DFT results

- Cs2Fe4Sb3P [Amm2]: HISS (remark: doubtful: it includes the strain energy of another functional's geometry) energy of mixing from CsFe2P2 and CsFe2Sb2 in the I4/mmm structure 2.815 meV/atom